Simulation summary

## Al<sub>3</sub>VO<sub>6</sub> (P-1)
r²SCAN+U results
largest site-resolved magnetic moment: 1.48 μB
magnetisation μ<sub>0M</sub>: 0.00 T
energy change from FM to the most stable non-FM ordering: -18.8 meV per magnetic atom

## Co5O6(OH)4 (Pnma)
r²SCAN+U results
largest site-resolved magnetic moment: 0.43 μB
magnetisation μ<sub>0M</sub>: 0.00 T
energy change from FM to the most stable non-FM ordering: -4 meV per magnetic atom

## Cr<sub>2</sub>N (Pbcn)
DFT (r2SCAN) results
largest site-resolved magnetic moment: 2.09 μB
magnetisation μ<sub>0M</sub>: 0.00 T
magnitude of the spin polarisation P at the Fermi energy: 0.00 %
energy change from FM to the most stable non-FM ordering: -267 meV per magnetic atom

## Ba<sub>16</sub>AuZr<sub>3</sub>O<sub>24</sub> (P-1)
r²SCAN0 results
remark: the magnetic order is undecided
largest site-resolved magnetic moment: 0.34 μB
magnetisation μ<sub>0M</sub>: 0.01 T

## AgNb<sub>3</sub>F<sub>18</sub> (R-3)
r²SCAN+rVV10 results
remark: the magnetic order is undecided
largest site-resolved magnetic moment: 1.00 μB
magnetisation μ<sub>0M</sub>: 0.08 T
energy change from FM to the most stable non-FM ordering: 0.0 meV per magnetic atom

## BaCuO<sub>2</sub> (P4<sub>2</sub>/mmc)
r²SCAN+U results
largest site-resolved magnetic moment: 0.51 μB
magnetisation μ<sub>0M</sub>: 0.00 T
energy change from FM to the most stable non-FM ordering: -99.9 meV per magnetic atom

## Mn5GaB2 (I4/mcm)
DFT (r2SCAN) results
largest site-resolved magnetic moment: 2.70 μB
magnetisation μ<sub>0M</sub>: 1.39 T
magnitude of the spin polarisation P at the Fermi energy: 7 %
energy change from FM to the most stable non-FM ordering: 40 meV per magnetic atom

## Al<sub>2</sub>IrO<sub>6</sub> (P4<sub>2</sub>/mnm)
DFT (r2SCAN) results
largest site-resolved magnetic moment: 0.34 μB
magnetisation μ<sub>0M</sub>: 0.00 T
magnitude of the spin polarisation P at the Fermi energy: 0.00 %
energy change from FM to the most stable non-FM ordering: -13 meV per magnetic atom

## K6MnSb5S12 (C2)
r²SCAN+rVV10 results
remark: the magnetic order is undecided
largest site-resolved magnetic moment: 3.55 μB
magnetisation μ<sub>0M</sub>: 0.07 T
energy change from FM to the most stable non-FM ordering: 0.0 meV per magnetic atom

## KCoO<sub>2</sub> (P4/nmm)
DFT (r2SCAN) results
remark: the magnetic order is undecided
largest site-resolved magnetic moment: 2.59 μB
magnetisation μ<sub>0M</sub>: 0.00 T

## Nb<sub>2</sub>CoSi<sub>2</sub> (C2/m)
DFT (r2SCAN) results
largest site-resolved magnetic moment: 0.71 μB
magnetisation μ<sub>0M</sub>: 0.00 T
magnitude of the spin polarisation P at the Fermi energy: 0.00 %
energy change from FM to the most stable non-FM ordering: -15 meV per magnetic atom

## Er<sub>8</sub>Co<sub>23</sub>PdB<sub>16</sub> (Fmmm)
DFT (r2SCAN) results
remark: 4f moments left out; the magnetic order is undecided
largest site-resolved magnetic moment: 0.68 μB
magnetisation μ<sub>0M</sub>: 0.00 T
magnitude of the spin polarisation P at the Fermi energy: 5 %

## τ-Co<sub>23</sub>B<sub>6</sub>
DFT (r2SCAN) results
largest site-resolved magnetic moment: 2.23 μB
magnetisation μ<sub>0M</sub>: 1.44 T
magnitude of the spin polarisation P at the Fermi energy: 54 %
energy change from FM to the most stable non-FM ordering: 23 meV per magnetic atom

## La<sub>4</sub>IrCu<sub>2</sub>Si<sub>3</sub>HI (R3m)
DFT (r2SCAN) results
largest site-resolved magnetic moment: 0.11 μB
magnetisation μ<sub>0M</sub>: 0.02 T
magnitude of the spin polarisation P at the Fermi energy: 20 %
energy change from FM to the most stable non-FM ordering: 9 meV per magnetic atom

## Ni<sub>29</sub>Al<sub>5</sub>P<sub>5</sub> (P4mm)
DFT (r2SCAN) results
remark: the magnetic order is undecided
largest site-resolved magnetic moment: 0.97 μB
magnetisation μ<sub>0M</sub>: 0.11 T
magnitude of the spin polarisation P at the Fermi energy: 35 %
energy change from FM to the most stable non-FM ordering: 0.0 meV per magnetic atom

## NaSr<sub>4</sub>Ni<sub>6</sub>Cd (P-3m1)
r²SCAN+rVV10 results
remark: the magnetic order is undecided
largest site-resolved magnetic moment: 0.47 μB
magnetisation μ<sub>0M</sub>: 0.08 T
magnitude of the spin polarisation P at the Fermi energy: 25 %
energy change from FM to the most stable non-FM ordering: -0.1 meV per magnetic atom